Crystal & Space group & System & Functional & Remark & Result & measured \\
\hline
cubic VCo$_{2}$Sn & Fm$\bar{3}$m, #225 & - & DFT-PBEsol & - & density 9.133 g/cm3; average distance from each atom to its closest neighbor 2.570 angstrom; unit cell dimension a 5.936 angstrom; mean bond length between the Co site and its 8 nearest neighbours 2.570 angstrom & a = 5.96 Å (L2_1 Heusler) \\
orthorhombic ordered Ta$_{0.5}$Nb$_{0.5}$P & Imm2, #44 & - & DFT-PBE & - & ΔE$_{f}$ -1.00 eV per atom & - \\
alpha-quartz beryllium fluoride & P3$_{1}$21, #152 & - & DFT-PBE & doubtful & hole conductivity effective mass (directional harmonic mean) 7.349 m_e & - \\
monoclinic vanadium pentasulfide & P2/m, #10 & at 1.5 GPa & DFT-PBE & - & density of electronic states g(E) within roughly 0.2 eV on either side of the Fermi level 0.517 states/eV per atom; spin polarization near E$_{F}$ 16.30 %; largest on-site spin moment 0.599 μB; relative enthalpy ΔH vs. the Cmmm polymorph 0.000 meV/atom & - \\
trigonal Al$_{2}$GaNP$_{2}$ & P3m1, #156 & - & DFT (r2SCAN) & - & mean atomic volume 17.2 A^3/atom & - \\
WC-type NbN & P-6m2 & - & DFT-PBEsol & - & ΔE$_{f}$ -1.36 eV per atom & NbN (phase not stated): formation enthalpy -236.4 kJ/mol (298.15 K) \\
tetragonal MgSn$_{5}$O$_{6}$ & P4mm, #99 & - & PBE+D3(BJ) & - & ΔE$_{f}$ -1.51 eV per atom & - \\
rhombohedral ZnHfO$_{3}$ & R3c, #161 & - & DFT-PBEsol & doubtful & hole conductivity effective mass (directional harmonic mean) 2.791 m_e & - \\
trigonal ordered GaTe$_{0.25}$Se$_{0.25}$S$_{0.5}$ & P3m1, #156 & - & DFT (LDA) & - & effective mass of electrons 0.13 m_e & - \\
tetragonal hafnia & P4$_{2}$/nmc, #137 & - & PBE0@PBE & - & theoretical direct band gap 7.329 eV & HfO2 (phase not stated): smallest direct gap 5.9 eV \\
rhombohedral lithium tantalate & R$\bar{3}$c, #167 & - & AM05 & doubtful & effective mass of electrons 0.60 m_e & - \\
orthorhombic TiVCo$_{2}$ & Pmm2, #25 & - & SevenNet-0 (machine-learned potential) & without LO-TO splitting & top zone-centre optical mode 222 cm-1 & - \\